1. monoclinic C14H15NO7 in P2_1: r2SCAN+SOC valence spin splitting 0.00 meV, conduction spin splitting 0.00 meV
2. monoclinic Pb3TiO5 in P2_1: r2SCAN+SOC valence spin splitting 10 meV, valence spin splitting coefficient α 0.16 eV Å, conduction spin splitting 24 meV